DFT results

* gaseous InMe2(dmae)⁻, doublet, rearranged, anion of: (2-dimethylaminoethoxo)dimethylindium: ωB97X-D3(BJ) (remark: the ion is at best metastable) zero-point energy 5.788 eV
* the Σ51 (551)[1-10] symmetric tilt grain boundary in bcc Mo: r2SCAN meta-GGA radius of the largest interstitial hole, to the nearest nucleus 2.09 Å
* gaseous Y(EtCp), name: (ethylcyclopentadienyl)yttrium: ωB97X-D3(BJ) (remark: a ground state's spin is unsure) zero-point energy 3.842 eV
* (Y, Al) co-substituted perovskite SrTiO3 (4 Y on Sr sites and 4 Al on Ti sites per 8 formula units), single stress-free SQS, space group P1, pseudocubic axes a ≤ b ≤ c, single-domain response at 0 K and constant strain: DFT-LDA (remark: the same calculation in r2SCAN+rVV10 missed its lab check; the cell is polar, so this may be a frozen ferroelectric's response; omits the quantum motion that keeps real SrTiO3 non-polar) permittivity between fields of ±1 MV/cm (along a) 41.3, polarization induced by 1 MV/cm (along a, in the stiffer sense) 3.55 μC/cm², energy density stored at 1 MV/cm (along a, in the stiffer sense) 1.74 J/cm³, polarization induced by 1 MV/cm (along a, in the softer sense) 3.57 μC/cm², energy density stored at 1 MV/cm (along a, in the softer sense) 1.76 J/cm³
* Li/V co-substituted wurtzite AlN with cation-site fractions of 4.17% Li and 4.17% V, no applied stress, one SQS realization with cell contents Al44Li2V2N48, uniformly poled (one domain): DFT (PBEsol) (remark: not checked against measurements) elastic constant C11 348 GPa, elastic constant C12 132 GPa, elastic constant C13 107 GPa, elastic constant C33 311 GPa, elastic constant C44 103 GPa
* gas-phase dissociative electron attachment e⁻ + AlH2Me → AlH2⁻ + CH3: PBE0-D3(BJ)//ωB97X-D3(BJ) (remark: not checked against measurements) thermochemical threshold energy at 0 K 2.36 eV
* dimerized Ge(100)-(2×1) slab with one Ge–OH and one Ge–H bond per dimer (all Ge–OH on the same side of the row), band of the Ge-O stretch of OH bonded to Ge (2 modes per cell) at the reacting site after the step O-H* + SiMe3(NMe2) → O-SiMe3* + HNMe2, in-plane cell area of 1.3 nm²: DFT (PBEsol) (remark: the product may have lower forms) mean length of the stretching bonds 1.799 Å
* ZrO2:Ce (Pca2₁, Ce on 3.12% of cation sites), fully relaxed Zr31CeO64 supercell, one special quasi-random structure: r2SCAN meta-GGA (remark: not checked against measurements) Hill bulk modulus 204 GPa, Hill shear modulus 104 GPa
* aqueous cleavage of the Si-F bond of Si(SiH3)3-F (a cluster model of silicon after a halogen's etch) by water (helped by F⁻), 3 extra explicit H2O, [etchant] = 1 M, associative pathway: LC-ωPBE-D3(BJ)/SMD//B3LYP-D4 (remark: this method missed its lab check) Gibbs energy barrier at 25 °C (largest rise from the reactants or any minimum reached first, even off the path) 55.9 kJ/mol, log10 of the Eyring rate per bond in s⁻¹ (25 °C, 1 mol/L of etchant) 3.0
* polar o-phase (Pca21) ZrO2 (011) film with 8 layers of metal ions and vacuum on both sides, P ∥ c, 2 H2O(ads) per face, 38 Å² cell: r2SCAN on r2SCAN+rVV10 geometries (remark: not checked against measurements) energy of the crystal that it was cut from relative to the bulk monoclinic (P21/c) phase 50.0 meV per cation
* amorphous In-Zn-O with In:Zn = 5:1, O atom (bonded to 5 In; 3.96 Å from the defect) at interstitial H (charge +1; as a hydroxyl; nearest metals In at 2.6 Å, In at 2.7 Å, In at 2.7 Å, In at 2.8 Å and In at 3.0 Å): r2SCAN meta-GGA (remark: such values missed their lab check; a learned potential made the glass) quadrupole coupling C_Q of ¹⁷O -1.95 MHz, field-gradient asymmetry η 0.34
* one Ne atom on free-standing graphene with a six-atom hole (one ring) whose 6 rim atoms each carry one H: transition-state theory on HSE06-D3(BJ) on r2SCAN+rVV10 geometries (remark: not checked against measurements; rough, by a factor of ten or more; no tunnelling) log10 of the rate of crossing the barrier through the sheet in s⁻¹ (per opening, from the gas at 1 bar, 25 °C) -8.9, log10 of the rate of crossing the barrier through the sheet in s⁻¹ (per opening, from the gas at 1 bar, 400 °C) -0.4